DFT results

Formula  Symmetry  System  Functional  Length of lattice vector a [angstrom]  Length of lattice vector b [angstrom]  Unit cell dimension c [angstrom]  avg. dopant–NN distance (3 neighbors) [angstrom]  ΔV_atom/V_atom [%]
PtSSe5Sn2  #8  point defect As_Se (site 2 of 3), x_As = 10%  PBE+D3(BJ)  6.587  11.46  5.467  2.646  -3.590